Calculated properties

PBEsol predicts that CaFe2As2 (Ca122) (I4/mmm) (on the lattice of CaPd2As2) has a directionally averaged resistivity–mean free path product of 16.43 10⁻¹⁶ Ω m², a resistivity–mean free path product in the basal plane of 13.20 10⁻¹⁶ Ω m² and a ρ_0 × λ (∥ c) of 32.14 10⁻¹⁶ Ω m². PBE predicts that TiGa2 (P6/mmm) has a directionally averaged resistivity–mean free path product of 12.22 10⁻¹⁶ Ω m², a resistivity–mean free path product in the basal plane of 14.22 10⁻¹⁶ Ω m² and a ρ_0 × λ (∥ c) of 9.534 10⁻¹⁶ Ω m². PBE gives PtTaRu2 (Fm-3m) (on the lattice of TiTaRu2) a directionally averaged resistivity–mean free path product of 7.674 10⁻¹⁶ Ω m². PBE gives Co2Ir (I4/mmm) (remark: not the ground state) a directionally averaged resistivity–mean free path product of 4.765 10⁻¹⁶ Ω m², a resistivity–mean free path product in the basal plane of 4.508 10⁻¹⁶ Ω m² and a ρ_0 × λ (∥ c) of 5.380 10⁻¹⁶ Ω m². PBEsol predicts that TiWN (P3m1) has a directionally averaged resistivity–mean free path product of 10.01 10⁻¹⁶ Ω m², a resistivity–mean free path product in the basal plane of 10.33 10⁻¹⁶ Ω m², a ρ_0 × λ (∥ c) of 9.432 10⁻¹⁶ Ω m², a Poisson's ratio from the Hill-averaged bulk and shear moduli of 0.279, a longitudinal sound velocity v_l (polycrystalline) of 6.375 km s⁻¹ and a S-wave velocity of the polycrystalline material of 3.531 km s⁻¹. PBE gives LaCo2P2 (I4/mmm) (on the lattice of LaCo2B2) a directionally averaged resistivity–mean free path product of 10.79 10⁻¹⁶ Ω m², a resistivity–mean free path product in the basal plane of 10.21 10⁻¹⁶ Ω m² and a ρ_0 × λ (∥ c) of 12.16 10⁻¹⁶ Ω m². PBE predicts that β-PdZn (P4/mmm) has a directionally averaged resistivity–mean free path product of 11.39 10⁻¹⁶ Ω m², a resistivity–mean free path product in the basal plane of 15.39 10⁻¹⁶ Ω m², a ρ_0 × λ (∥ c) of 7.495 10⁻¹⁶ Ω m², a Poisson's ratio from the Hill-averaged bulk and shear moduli of 0.340, a longitudinal sound velocity v_l (polycrystalline) of 4.594 km s⁻¹ and a S-wave velocity of the polycrystalline material of 2.265 km s⁻¹. PBE gives PtNi2CoAl2 (P4mm) a directionally averaged resistivity–mean free path product of 10.42 10⁻¹⁶ Ω m², a resistivity–mean free path product in the basal plane of 8.621 10⁻¹⁶ Ω m² and a ρ_0 × λ (∥ c) of 17.86 10⁻¹⁶ Ω m². PBE+D3(BJ) gives HfPtSe2Te2 (Pm) (remark: doubtful) a directionally averaged resistivity–mean free path product of 57.69 10⁻¹⁶ Ω m². PBEsol gives Cu3Au-type NaPb3 a directionally averaged resistivity–mean free path product of 9.567 10⁻¹⁶ Ω m², a Poisson's ratio from the Hill-averaged bulk and shear moduli of 0.345, a longitudinal sound velocity v_l (polycrystalline) of 2.454 km s⁻¹, a S-wave velocity of the polycrystalline material of 1.193 km s⁻¹ and a Debye characteristic temperature from elastic data of 130.6 K. PBE gives Ta2Ag (P-3m1) a directionally averaged resistivity–mean free path product of 8.890 10⁻¹⁶ Ω m², a resistivity–mean free path product in the basal plane of 16.08 10⁻¹⁶ Ω m², a ρ_0 × λ (∥ c) of 4.693 10⁻¹⁶ Ω m², a Poisson's ratio from the Hill-averaged bulk and shear moduli of 0.373, a longitudinal sound velocity v_l (polycrystalline) of 3.951 km s⁻¹ and a S-wave velocity of the polycrystalline material of 1.780 km s⁻¹. PBE predicts that ZrMoSi2 (R-3m) has a directionally averaged resistivity–mean free path product of 15.40 10⁻¹⁶ Ω m², a resistivity–mean free path product in the basal plane of 11.97 10⁻¹⁶ Ω m², a ρ_0 × λ (∥ c) of 36.05 10⁻¹⁶ Ω m², a Poisson's ratio from the Hill-averaged bulk and shear moduli of 0.361, a longitudinal sound velocity v_l (polycrystalline) of 5.854 km s⁻¹ and a S-wave velocity of the polycrystalline material of 2.732 km s⁻¹.